Calculated properties

r2SCAN run on Mn2Sc6Sb (Immm) finished: net magnetization = 0.00 μB/atom
r2SCAN+rVV10 run on PdV2Se2S4 (C2/m) finished: net magnetization = 0.00 μB/atom
r2SCAN run on CoLa2PN (P21/m) finished: net magnetization = 0.00 μB/atom
r2SCAN run on NpAcYO6 (P-31c) finished: net magnetization = 0.11 μB/atom
r2SCAN run on Ce2Pd3Ge5 (Ibam) finished: net magnetization = 0.00 μB/atom
r2SCAN+U+rVV10 run on RbMnO2Cl3 (Pcca) finished: net magnetization = 0.00 μB/atom
r2SCAN run on In3Fe2Ca (Cmcm) finished: net magnetization = 0.00 μB/atom
r2SCAN run on Pt2Ag2O7 (Fd-3m) finished: net magnetization = 0.09 μB/atom
r2SCAN+U run on ZrFeLi4O6 (C2) finished: net magnetization = 0.00 μB/atom
r2SCAN run on Ni4Co25 (I-43m) finished: net magnetization = 1.66 μB/atom
r2SCAN run on ordered ScIn0.2Ga0.8 (P4/mmm) finished: net magnetization = 0.00 μB/atom
r2SCAN+U run on FrEuMo2O8 (P-3m1) finished: net magnetization = 0.50 μB/atom
r2SCAN run on VNpBa2S6 (C2/m) finished: net magnetization = 0.40 μB/atom
r2SCAN+rVV10 run on NaPaBrCl4 (C2/m) finished: net magnetization = 0.00 μB/atom
r2SCAN run on CrCaGe3 (P63/mmc) finished: net magnetization = 0.00 μB/atom
r2SCAN+U run on Mn2Ba3O6 (I4/mmm) finished: net magnetization = 0.00 μB/atom
r2SCAN+U+rVV10 run on CrZnRbCl6 (P312) finished: net magnetization = 0.33 μB/atom
r2SCAN run on Ir2CoFe (I4/mmm) finished: net magnetization = 0.00 μB/atom
r2SCAN+rVV10 run on U3AgCs2Se8 (Cm) finished: net magnetization = 0.08 μB/atom
r2SCAN run on SrCuMg30O32 (P4/mmm) finished: net magnetization = 0.00 μB/atom
r2SCAN run on PtNi2 (P-1) finished: net magnetization = 0.66 μB/atom
r2SCAN run on PuAg3Li2O6 (C2/m) finished: net magnetization = 0.08 μB/atom
r2SCAN+U run on AgCu3Ni4O12 (Im-3) finished: net magnetization = 0.10 μB/atom
r2SCAN+U+rVV10 run on cesium hexabromotungstate(V) (R3m) finished: net magnetization = 0.12 μB/atom